Task: estimate the DD-r²SCAN result for interstitial Rh in 4H-SiC (P63mc) (net spin 1 μB at charge 0 and 0 μB at charge -1).
Answer: ΔQ (0/-1) 3.84 amu^½ Å and maximum atomic displacement between charge states 0 and -1 0.38 Å

Task: estimate the DD-r²SCAN result for interstitial N in beta-Si3N4 (P63/m) (net spin 1 μB at charge +2 and 0 μB at charge +1).
Answer: ΔQ (+2/+1) 3.17 amu^½ Å and maximum atomic displacement between charge states +2 and +1 0.36 Å